First-principles data

| formula | symmetry | theory | remark | mean magnitude of the group velocity on the Fermi surface [10⁵ m/s] |
|---|---|---|---|---|
| PbTiCSn | Pmm2, no. 25 | PBE+D3(BJ) | doubtful | 4.045 |